formula, space group, theory, interband ε2 (3 eV), interband ε2 (5 eV)
Co1 La2 Sn1 Y1, P4/mmm, DFT-r2SCAN, 18, 6.9